First-principles data

With rev-vdW-DF2//r²SCAN+rVV10, we obtain for the removal of one surface atom as H2O(g) on α-cristobalite SiO2(101) with 4.9 single silanols per nm², after adsorbing 1.2 HCl per nm² (1.63 nm² cell) (remark: not checked against measurements; an upper bound) a removal energy at the easiest site found, with any ligands taken from the surface of 0.78 eV.
With r²SCAN+rVV10, we obtain for the removal of one surface atom as GeBr(g) on initially bare Si0.5Ge0.5(100), with buckled dimers (p(2×2)), after adsorbing 6.5 Br per nm² (periodic surface cell, 1.23 nm² in area) (remark: not checked against measurements; an upper bound; one random arrangement of the alloy) a removal energy at the easiest site found, with any ligands taken from the surface of 4.72 eV.
With rev-vdW-DF2//r²SCAN+rVV10, we obtain for the removal of one surface atom as CO(g) on O-covered diamond(100) at 4.0 O atoms/nm², starting from the clean (2×1) symmetric-dimer surface (periodic surface cell, 1.01 nm² in area) (remark: not checked against measurements; a rebuilt layer, which a real surface needn't reach; an upper bound; its electronic state is in doubt; r2SCAN+rVV10's magnetism here may be an artefact) a removal energy at the easiest site found, with any ligands taken from the surface of 2.41 eV.
Calculations on the removal of one surface atom as HfBr4(g) on structurally rearranged, initially clean (001) face of monoclinic HfO₂ that has adsorbed 8.5 HBr molecules per square nanometer (periodic surface cell, 1.05 nm² in area) with rev-vdW-DF2//r²SCAN+rVV10 (remark: not checked against measurements; a rebuilt layer, which a real surface needn't reach; an upper bound) yield a removal energy at the easiest site found, with any ligands taken from the surface of 1.65 eV.
With RPBE//r²SCAN+rVV10, we obtain for the removal of one surface atom as SiF(g) on F-covered Si(100) at 3.4 F atoms/nm², starting from the clean p(2×2) buckled-dimer surface (periodic surface cell, 1.18 nm² in area) (remark: not checked against measurements; an upper bound) a removal energy at the easiest site found, with any ligands taken from the surface of 5.23 eV.
Calculations on the removal of one surface atom as Ru(g) on initially unpassivated ruthenium (0001) surface with nitrogen adsorbed to an areal density of 5.3 atoms/nm² (periodic surface cell, 0.76 nm² in area) with r²SCAN+rVV10 (remark: not checked against measurements; an upper bound) yield a removal energy at the easiest site found, with any ligands taken from the surface of 8.59 eV.
Calculations on the removal of one surface atom as Cu(g) on initially unpassivated copper (110) surface with nitrogen adsorbed to an areal density of 2.8 atoms/nm² (periodic surface cell, 0.72 nm² in area) with RPBE//r²SCAN+rVV10 (remark: not checked against measurements; an upper bound) yield a removal energy at the easiest site found, with any ligands taken from the surface of 3.33 eV.
With rev-vdW-DF2//r²SCAN+rVV10, we obtain for the removal of one surface atom as AlI(g) on initially unpassivated aluminum (111) surface with iodine adsorbed to an areal density of 3.6 atoms/nm² (periodic surface cell, 0.83 nm² in area) (remark: not checked against measurements; an upper bound) a removal energy at the easiest site found, with any ligands taken from the surface of 2.35 eV.
With HSE06//r²SCAN+rVV10, we obtain for the removal of one surface atom as GeI(g) on H-passivated Ge(111) (one H per top Ge atom) in which 7.2 H/nm² have been swapped for I (periodic surface cell, 1.25 nm² in area) (remark: not checked against measurements; an upper bound) a removal energy at the easiest site found, with any ligands taken from the surface of 4.09 eV.
Calculations on the removal of one surface atom as AlCl3(g) on AlN(10-10), with one NH2 on each top Al and one H on each top N, after adsorbing 6.5 HCl per nm² (periodic surface cell, 0.93 nm² in area) with HSE06//r²SCAN+rVV10 (remark: not checked against measurements; an upper bound) yield a removal energy at the easiest site found, with any ligands taken from the surface of 5.54 eV.